Calculated properties

An O atom (bonded to 1 In and 3 Zn; 3.36 Å from the defect) at an O vacancy holding two H (charge +2; as one H on metal and a hydroxyl; the missing O was bonded to 3 In and 1 Zn; nearest metals Zn at 1.9 Å, In at 2.2 Å, In at 2.2 Å, In at 2.7 Å and Zn at 3.3 Å) in amorphous In-Zn-O with In:Zn = 1:1 was studied in HSE06 on r2SCAN geometries (remark: such values missed their lab check; a learned potential made the glass; the structure isn't a minimum in HSE06), where its ¹⁷O quadrupole coupling constant (C_Q) equals 2.48 MHz.